DFT results

GdCuOTe [P4/nmm, tetragonal] was studied in HSE06, where its calculated minimum direct energy gap equals 2.58 eV and its calculated band gap with SOC equals 1.90 eV. Within r²SCAN, NbW3Mo6 [P2_1/m, monoclinic] is found to have an average volume of niobium atoms by Bader partitioning of 14.3 Å³, an average volume of tungsten atoms by Bader partitioning of 16.8 Å³ and an average volume of molybdenum atoms by Bader partitioning of 15.8 Å³. ScTi2Pd9 [P4/mmm, tetragonal] was studied in r²SCAN, where its elastic stiffness constant C11 equals 269 GPa, its elastic stiffness constant C12 equals 142 GPa, its elastic stiffness constant C13 equals 142 GPa, its elastic stiffness constant C33 equals 267 GPa, its elastic stiffness constant C44 equals 110 GPa and its elastic stiffness constant C66 equals 112 GPa. Within r²SCAN, Mo12CoSi3 [Pmmm, orthorhombic] is found to have a D(EF) of 0.52 per eV per atom.